DFT results

compound  system  method  work function [eV]  experimental value
beta-Co (110)  6.1 Å film  PBE  3.51  Co (fcc, Fm-3m): work function 5 eV